First-principles data

Si-site Ti near the boundary between SiO2 and polar-face 4H-SiC, 1.3 Å from the SiO2/4H-SiC(000-1) interface (C face, interface 2), on the SiC side, site bonded to 4 C by HISS (remark: one site in one model; a metastable level in HSE06) => thermodynamic transition level ε(0/-1) relative to the 4H-SiC valence band maximum 3.13 eV
Si on C's site near the interface of Al2O3 on 4H-SiC(0001), 0.5 Å into the 4H-SiC from interface 2, the C face, (000-1), of 4H-SiC against Al2O3, at a site bonded to 1 O + 3 Si by TASK (remark: one site in one model; involves a charge that breaks a bond of the interface's own; the same calculation in HSE06 missed its lab check) => thermodynamic transition level ε(0/-2) relative to the 4H-SiC valence band maximum 0.99 eV